Calculated properties

| formula | space group | theory | result |
|---|---|---|---|
| NiSn(PO4)2 | P21/m | r2SCAN+U | number of 3p electrons per phosphorus atom in filled states 1.1; centre of gravity of the occupied P 3p states with respect to the top of the valence band -5.31 eV; number of 2p electrons per oxygen atom in filled states 5.0; centre of gravity of the occupied O 2p states with respect to the top of the valence band -3.16 eV |
| Sc2Pd3Al | P-3m1 | r2SCAN meta-GGA | plasma energy 4.58 eV; root-mean-square Fermi velocity 4.82 ×10⁵ m/s; product of electrical resistivity ρ and carrier mean free path λ 12.0 ×10⁻¹⁶ Ω m²; smallest intraband plasma frequency 4.44 eV; maximum plasma frequency 4.84 eV; ρλ product along the best axis 10.9 ×10⁻¹⁶ Ω m² |